[PBEsol+DMFT] NiO₅Ti₂(001) (No. 63), d_slab = 9.8 Å: largest lasting magnetic moment of any d shell in the paramagnetic regime = 1.867 μ_B, maximum instantaneous local moment of a d shell = 1.910 μ_B
[PBEsol+DMFT] GeLaNNi₂(100) (No. 63), d_slab = 5.5 Å: largest lasting magnetic moment of any d shell in the paramagnetic regime = 0.149 μ_B, maximum instantaneous local moment of a d shell = 1.082 μ_B, quasiparticle mass enhancement = 1.321
[PBEsol+DMFT] O₆Rh₂Sr(112̄0) (No. 162), d_slab = 10.4 Å: largest lasting magnetic moment of any d shell in the paramagnetic regime = 0.456 μ_B, maximum instantaneous local moment of a d shell = 1.492 μ_B, quasiparticle mass enhancement = 1.270
[PBEsol+DMFT] A15 PdV₃, Ga replacing Pd (Ga_{Pd}), 25% Ga doping: largest lasting magnetic moment of any d shell in the paramagnetic regime = 0.330 μ_B, maximum instantaneous local moment of a d shell = 1.947 μ_B
[PBEsol+DMFT] Heusler AlMnRh₂: largest lasting magnetic moment of any d shell in the paramagnetic regime = 3.880 μ_B, maximum instantaneous local moment of a d shell = 4.000 μ_B
[PBEsol+DMFT] half-Heusler TiPtGe (F-43m), Lu substituting for Pt, 25% Lu: largest lasting magnetic moment of any d shell in the paramagnetic regime = 0.235 μ_B, maximum instantaneous local moment of a d shell = 1.565 μ_B
[PBEsol+DMFT] Al₁₂Cr, (001) film, thickness ~8 Å, Si replacing the outermost Al atoms: largest lasting magnetic moment of any d shell in the paramagnetic regime = 0.393 μ_B, maximum instantaneous local moment of a d shell = 1.968 μ_B, quasiparticle mass enhancement = 1.098
[PBEsol+DMFT] Fe₉Ni₂Pt (No. 123), Al replacing Fe (Al_{Fe}) (next to 8 Fe), substituted fraction x = 1/18: largest lasting magnetic moment of any d shell in the paramagnetic regime = 1.914 μ_B, maximum instantaneous local moment of a d shell = 2.441 μ_B
[PBEsol+DMFT] MnSnF6 (P-1), Fe substituting for Mn, 1 in 4: largest lasting magnetic moment of any d shell in the paramagnetic regime = 4.912 μ_B, maximum instantaneous local moment of a d shell = 4.921 μ_B
[PBEsol+DMFT] B₆FeNi₅ (No. 38): largest lasting magnetic moment of any d shell in the paramagnetic regime = 0.696 μ_B, maximum instantaneous local moment of a d shell = 1.813 μ_B
[PBEsol+DMFT] AgCoRu (No. 10): largest lasting magnetic moment of any d shell in the paramagnetic regime = 1.518 μ_B, maximum instantaneous local moment of a d shell = 1.839 μ_B, quasiparticle mass enhancement = 3.100
[PBEsol+DMFT] Cr₂GeS₆V (No. 146): largest lasting magnetic moment of any d shell in the paramagnetic regime = 2.980 μ_B, maximum instantaneous local moment of a d shell = 3.238 μ_B